Calculated properties

* adsorbate-free TiN(100), one impact of a neutral 5 eV O atom, normally incident, impact parameters 1.08 Å (N, at the top) and 1.12 Å (Ti, 0.2 Å below the top), 0 K, depth zero at the highest host atom, positive inward, negative outward: r²SCAN molecular dynamics (remark: the total energy wasn't well conserved; one trajectory, not a mean) ΔPE at 1.1 fs -0.43 eV, ΔPE at 8.7 fs -1.62 eV, ΔPE at 15.5 fs -3.35 eV, ΔPE at 23.1 fs 1.04 eV, ΔPE at 24.1 fs 1.75 eV, ΔPE at 34.8 fs -1.71 eV
* m-O₂Zr, Bi on the Zr site (BiZr), spin-polarized, total moment 0 μB at charge state +1 and 1 μB at charge state 0: r2SCAN (remark: one charge is never the lowest (negative U); such barriers missed their lab check, and real ones can be far lower) classical activation energy for electron capture at charge +1, from the CC diagram 0.78 eV, nonradiative electron capture barrier in the Marcus approximation, charge state +1 before capture 0.87 eV
* diffusion of yttrium in bulk rhodium: RPBE (remark: the same calculation in r2SCAN missed its lab check) Q (formation + migration) 2.90 eV
* clean InN(0001̄)-(2×2) with In adatoms, reaction InCH3(g) → InCH3* (adsorption of a growth species), 1.30 nm² simulation cell: r²SCAN+rVV10 (remark: not checked against measurements; a bond of the slab itself opens) energy of adsorption (negative when energetically favourable) -3.58 eV
* amorphous ternary oxide containing indium and zinc in a mole ratio of 2 to 1, Zn atom (bonded to 4 O; 3.24 Å from the defect) at an O vacancy holding two H (charge 0; as two H on metals; the missing O was bonded to 2 In and 2 Zn; nearest metals Zn at 2.1 Å, In at 2.3 Å, In at 2.5 Å, In at 3.0 Å and Zn at 3.3 Å): r2SCAN (remark: such values missed their lab check; a learned potential made the glass; includes a lasting rearrangement of the glass; the sign means little, as η is near 1) ⁶⁷Zn quadrupole coupling C_Q (eQV_zz/h) 9.0 MHz, asymmetry η_Q of the quadrupole coupling tensor 0.93
* (001) SnF₄ surface, reaction Sn* + 4 F* + 4 Si(CH3)3(OCH3)(g) → Sn vacancy + Sn(OCH3)4(g) + 4 SiF(CH3)3(g) at a top Sn atom (originally bonded to 6 F), in-plane supercell area: 1.65 nm2: RPBE//r²SCAN+rVV10 (remark: r2SCAN+rVV10 missed its lab check on which materials etch) energy of the overall reaction per atom removed 0.47 eV
* amorphous In₂O₃, In atom (bonded to 6 O; 3.62 Å from the defect) at two interstitial H from a split H2 (charge 0; as one H on metal and a hydroxyl; the metals nearest to either H are In at 1.9 Å, In at 2.1 Å, In at 2.6 Å, In at 2.6 Å and In at 3.1 Å): HSE06 on r²SCAN geometries (remark: such values missed their lab check, which had only other elements; a learned potential made the glass; includes a lasting rearrangement of the glass) C_Q(¹¹⁵In) -117 MHz
* splitting of surface-bound SiH₄ into adsorbed SiH₃ and one hydrogen adatom on the silicon-terminated (101̄2) face of NbSi₂ precovered with 16.9 niobium atoms per square nanometer, periodic surface cell of 1.53 square nanometres: r²SCAN+rVV10//rev-vdW-DF2 (remark: the same calculation in rev-vdW-DF2 missed its lab check on clean surfaces' barriers; the surface itself rearranges; counts from the reactant's rearranged layer; the layer is metastable; the clean surface's value is doubtful) transition-state destabilisation relative to the clean surface, both energies referenced to the gas (positive = less stable) -1.67 eV
* α-quartz SiO2(10-10) with 7.6 vicinal silanols per nm², etch step (*O)3SiF + H2O(g) → (*O)2SiF(OH) + *OH (H2O breaking the Si-O back bond), 1.31 nm² cell: r²SCAN+rVV10 (remark: charges from the smooth valence density) Bader charge of the reacting Si atom at the transition state 3.26 e, Bader charge of the reacting H atom at the transition state 0.65 e
* interstitial C close to the interface of a nitrided SiO₂ layer on 4H-SiC(112̄0), 0.9 Å into a-SiO₂ from interface 2, q = +2: 1 N neighbours, q = -2: 1 H + 1 O + 2 Si neighbours: r2SCAN (remark: one site in one model; includes a wider rearrangement of the stack; the defect moves or rebonds away from this site; the same calculation in HSE06 missed its lab check) U_eff (q = -1) 0.94 eV
* hexagonal La2O3 [P-3m1], Al on La's site next to interstitial H, charge 0, spin 1/2, about C1 symmetry, nucleus: Al with 4 O at 1.79 to 1.80 Å, part of the defect, 4.08 Å from the atom with the most spin: PBEsol on HSE06 geometries (remark: this charge is never the stable one; the cell is far too small for this state; the isotropic part lacks core polarization) ²⁷Al isotropic hyperfine coupling constant 12.4 MHz, ²⁷Al anisotropic hyperfine constant b (A∥ = a + 2b) 0.17 MHz
* amorphous Al₂O₃ slab carrying 7.2 F atoms per nm² of surface, etch step *AlF2 + *O + HF(g) + H2O(g) → *AlF2-F + *O-H + H2O(g), where F is shared with Al (HF splitting its H-F bond over AlF2 and O, with H2O as the proton's relay), Al site with initial bonds d(Al–F) = 1.65 and 1.72 Å, d(Al–O) = 1.79 and 1.82 Å, A_cell = 1.11 nm²: r²SCAN+rVV10 (remark: one patch of a glass that a learned potential made; one site of one small amorphous model; other bonds change too; the surface is metastable, as it has a lower form) vibrational zero-point energy of the separated products relative to that of the separated reactants 0.11 eV